{"compound": "tetragonal Hf2NbN2", "space_group": "I4/mmm", "method": "r²SCAN", "modulus of rigidity [GPa]": 123.4, "modulus of elasticity [GPa]": 316}
{"compound": "ScMg2Ni6B2P", "space_group": "R-3m", "method": "r²SCAN", "modulus of rigidity [GPa]": 85, "modulus of elasticity [GPa]": 218}
{"compound": "rhombohedral KIrTe2", "space_group": "R-3m", "method": "r²SCAN", "modulus of rigidity [GPa]": 28, "modulus of elasticity [GPa]": 70}
{"compound": "triclinic CsAlGe3O8", "space_group": "P-1", "method": "r2SCAN+rVV10", "modulus of rigidity [GPa]": 51, "modulus of elasticity [GPa]": 135}
{"compound": "Nb5VSn2", "space_group": "P-4m2", "method": "GGA-PBE", "modulus of rigidity [GPa]": 25, "modulus of elasticity [GPa]": 72}
{"compound": "tetragonal HeLaOBr", "space_group": "P4/nmm", "method": "r2SCAN+rVV10", "modulus of rigidity [GPa]": 10, "modulus of elasticity [GPa]": 24}
{"compound": "CsNaBe2F6", "space_group": "P21", "method": "r²SCAN", "modulus of rigidity [GPa]": 12.6, "modulus of elasticity [GPa]": 32}
{"compound": "cubic osmium ditelluride", "space_group": "Pa-3", "system": "spin polarization neglected", "method": "r²SCAN", "modulus of rigidity [GPa]": 98, "modulus of elasticity [GPa]": 239}
{"compound": "monoclinic LiYO2", "method": "r²SCAN", "modulus of rigidity [GPa]": 50, "modulus of elasticity [GPa]": 132}
{"compound": "cubic vanadium monoxide", "space_group": "Pm-3m", "system": "spin polarization neglected", "method": "GGA-PBE", "modulus of rigidity [GPa]": 152, "modulus of elasticity [GPa]": 381}
{"compound": "rhombohedral CdTi(BO3)2", "space_group": "R-3c", "method": "r²SCAN", "modulus of rigidity [GPa]": 55, "modulus of elasticity [GPa]": 147}
{"compound": "hexagonal NdMg3", "space_group": "P6_3/mmc", "method": "GGA-PBE", "modulus of rigidity [GPa]": 15, "modulus of elasticity [GPa]": 41}